DFT results

## ordered ZrSi0.75Ge1.25 in Cm, No. 8
DFT-LDA results
remark: doubtful: it includes the strain energy of another functional's geometry
ZrSi2–ZrGe2 mixing energy (Cmcm endmembers as reference): 15.62 meV/atom